According to ωB97M-V//ωB97X-D3(BJ), the gas-phase dissociation SiCl(NMe2)⁺ → SiCl⁺ + NMe2 (remark: not checked against measurements) has a dissociation energy D_0 of 2.55 eV.
At the ωB97M-V//ωB97X-D3(BJ) level, gaseous GaH2(AsH3) (name: (arsine)dihydridogallium) shows an energy of the optimised cation relative to the vertically ionised molecule of -0.91 eV and a negative-ion energy change on relaxing from the neutral's geometry of -0.50 eV.
At the HSE06 on r²SCAN geometries level, Si3Ge (P-4m2) doped with tellurium to 7.5×10²⁰ cm⁻³ (2.08% of the silicon sites) (ordered alloy, periodic array of neutral dopants, site beside 2 Si and 2 Ge, at the undoped r2SCAN lattice, site symmetry mm2, no spin-orbit coupling) (remark: not checked against measurements; another form is close in energy, and other methods may prefer it) shows an energy of the conduction valley at 0.33 of the way from Γ to Z relative to the band edge (undoped host) of 0.179 eV and a change on doping in the energy of the conduction valley at 0.33 of the way from Γ to Z relative to the band edge of -0.103 eV.
According to LAK on r²SCAN geometries, an O atom (neighbours Zn at 1.95 Å (which has 4 O), Zn at 1.97 Å (4 O), Zn at 1.99 Å (4 O), Ga at 2.10 Å (4 O); 2.45 Å from the defect) at interstitial H (charge -1; as H on metal; nearest metals Ga at 1.6 Å, Ga at 2.4 Å, Zn at 2.4 Å, Zn at 2.9 Å and In at 3.2 Å) in amorphous In-Ga-Zn oxide (In:Ga:Zn = 5:1:6) (remark: such values missed their lab check; a learned potential made the glass; usually not the lowest form at this charge) has a C_Q(¹⁷O) of 1.14 MHz and an asymmetry parameter of the nuclear quadrupole interaction of 0.68.
At the r²SCAN+rVV10//rev-vdW-DF2 level, an adlayer of cod molecules on the (0001) surface of ruthenium (1.59 nm² cell, cod: 1,5-cyclooctadiene) (remark: not checked against measurements) shows an integral adsorption energy per adsorbate at 0.6 nm⁻² (negative if bound) of -2.91 eV, an integral adsorption energy per adsorbate at 1.3 nm⁻² (negative if bound) of -2.75 eV, an integral adsorption energy per adsorbate at 1.9 nm⁻² (negative if bound) of -2.63 eV and an integral adsorption energy per adsorbate at 3.1 nm⁻² (negative if bound) of -1.99 eV.
At the optB88-vdW//rev-vdW-DF2 level, the elementary step Co(acac)2* + H* → Co(acac)* + acacH* over Co(0001) (Hacac: acetylacetone (enol), acac: acetylacetonate) (remark: the same calculation in rev-vdW-DF2 missed its lab check; only an estimate, as no saddle converged) shows a barrier height from the separately adsorbed reactants of 1.66 eV.
At the r²SCAN + transition-state theory with a kT/h prefactor level, regular In–O bond near the interface between amorphous InGaZnO4 and amorphous SiO2 on top of it (1.8 Å into the amorphous InGaZnO4 from interface 1, total charge 0, reaction: In-O + H2 → In-H + H-O) (remark: one path at one site in one model; not checked against measurements) shows a common logarithm of the forward rate coefficient in s⁻¹, with zero-point correction, at 125 °C of 10.1 and a common logarithm of the forward rate coefficient in s⁻¹, with zero-point correction, at 400 °C of 11.5.
At the r²SCAN+rVV10 level, P42/nmc-phase Hf0.5Zr0.5O2 with 6.25% Gd and 3.12% Ge cation substitution, compensated by vacancies on 1.56% of the O sites (zero external stress, random alloy modelled by one Zr15Hf14Gd2GeO63 SQS) shows a Bader charge of Gd (average) of 2.23 e, a Bader charge of Hf (average) of 2.74 e, a Bader charge of Zr (average) of 2.69 e, a Bader charge of Ge (average) of 2.50 e and a Bader charge of O (average) of -1.36 e.
At the DFT-r2SCAN level, Cu3Au-type LiAu3 (cell and coordinates from the r²SCAN meta-GGA) shows a Fermi velocity averaged over the Fermi surface of 10.7 ×10⁵ m/s.
At the DFT-HSE06 level, an O vacancy with 2 neighboring O replaced by 2 N, near the a-Al2O3/a-InGaZnO4 interface (at a depth of 1.2 Å in amorphous Al2O3 from interface 1) (remark: one site in one model; a metastable level; the glass itself may hold the carrier; the defect moves or rebonds away from this site; includes a wider rearrangement of the stack; an unsure charge correction; this method missed its lab check) shows a thermodynamic transition level ε(+3/+2) relative to the valence band maximum of amorphous InGaZnO4 of 1.76 eV.
According to ωB97X-D3(BJ), the gas-phase silylation Rh(C2H4)2(acac) + Si2H6 → Rh(C2H4)2(SiH3) + SiH3OC(CH3)(CHC(CH3)(O)) (acac: acetylacetonate) has a ΔS_r(T = 298 K, P = 1 bar) of 36.9 J/(mol K) and a ΔZPVE from reactants to products of -0.2 kJ mol⁻¹.
According to DFT-r2SCAN, a free-standing 0.73 nm diameter [0001] nanowire of Os (space group P63/mmc) (13 atoms per repeat) (remark: magnetic here, unlike the bulk, perhaps spuriously; functionals differ widely on its moments; a lower magnetic state may have been missed) has a largest atomic moment, m_max of 0.86 μ_B, a min. on-site moment μ_min (negative if antiparallel to μ_max) of 0.07 μ_B and a net magnetic moment per 13-atom cell (sum of atomic moments) of 5.60 μ_B.